Computed values

## substrate-free ZrO2 film 12 cation layers thick, cut parallel to the (011) plane of the non-polar Pbcn crystal, indexed on a 5.0 × 5.6 × 5.2 Å cell, bare
r²SCAN+rVV10 results
remark: not checked against measurements; the Pbcn crystal isn't quite a minimum; it may have no barrier to the lower form; only metastable
interlayer spacing between cation layers 1 and 2 (numbered from the surface, averaged over both faces): 1.796 Å
interlayer spacing between cation layers 3 and 4 (numbered from the surface, averaged over both faces): 1.974 Å

## freestanding (001)-oriented brookite (Pbca) TiO2 film 6 cation layers thick, indexed on a 9.2 × 5.4 × 5.1 Å cell, with 1 × (O replaced by 2 Cl) on each face per 50 Å² cell
r²SCAN+rVV10 results
remark: not checked against measurements
interlayer spacing between cation layers 1 and 2 (numbered from the surface, averaged over both faces): 2.612 Å
interlayer spacing between cation layers 2 and 3 (numbered from the surface, averaged over both faces): 2.579 Å
interlayer spacing between cation layers 3 and 4 (numbered from the surface, averaged over both faces): 2.563 Å